DFT results

[r2SCAN ΔSCF on r2SCAN+rVV10 geometries] bare Pt(111), surface Pt atom (bonded to 9 Pt, and to Cl of the adsorbate; level with the adsorbate-free surface's top heavy atom; one of 4 alike) beside the adsorbed product of the step BCl3 → BCl2* + Cl*, coverage 0.94 per nm² (remark: its lab check passed, but had no case like this; the program warned about the relaxation's electronic state; the product may have lower forms): Pt 4f7/2 binding energy (referenced to the Fermi level, calibrated to one measured line) = 71.02 eV, platinum 4f7/2 core-electron binding energy shift (ΔCEBE) from the same level in the substrate = -0.04 eV, Pt 4f7/2 BE shift from the substrate line (initial-state part only) = -0.19 eV, final-state (screening) contribution to the Pt 4f7/2 binding energy shift from the substrate line = 0.15 eV